DFT-r2SCAN predicts that the (101) surface of Sc3AgZn2 (P4/mmm) (ending in ScZn over ScAg) has a tensile surface stress averaged over directions of 1.4 N/m.
r²SCAN+rVV10 gives the (111̄) Cs₃NpO₂Cl₄ surface (No. 15) (Cs₂Cl-terminated, with 2 Cl beneath) a moment within spheres of topmost atoms (Np) of 1.55 μB.
DFT-r2SCAN predicts that the (311) Sr₂TmReO₆ surface (No. 225) (terminated by O (out of SrO₂), with Re beneath) has a work function of 3.4 eV.
r²SCAN+rVV10 gives a configurationally random alloy of HfₓZr₁₋ₓS₃ (x = 0.1) (No. 11) a formation energy of -1.4 eV/atom.
DFT-HSE06 gives a complex of B on the N site and a C atom occupying a N lattice site in h-BN (No. 194) a net spin moment (charge +1) of 0 μB, a net spin moment (charge 0) of 1 μB, a net spin moment (charge -1) of 0 μB and a net spin moment (charge -2) of 1 μB.
DFT-r2SCAN predicts that C on O's site next to interstitial Cu in monoclinic HfO2 (P21/c) (remark: C_O–Cu_i(+7) may not be converged; a level of C_O–Cu_i may be missing) has a metastable transition level above valence band (+7/+6) of 1.85 eV.
r²SCAN+rVV10 gives the (001) MgHgSn₂As₄ surface (No. 82) (terminated by a half layer of As, with HgSn beneath and, on the other side, terminated by a half layer of As, with MgSn beneath) a mean surface energy of 0.73 J/m² and a mean tensile surface stress averaged over directions of 1.0 N/m.
r²SCAN with HSE06 band edges predicts that a Ba atom occupying a Sr lattice site in orthorhombic Sr₂Si (4c site (0.02, 0.25, 0.17), most favorable growth conditions for this defect) has a formation energy with Fermi level in mid gap of 0.10 eV.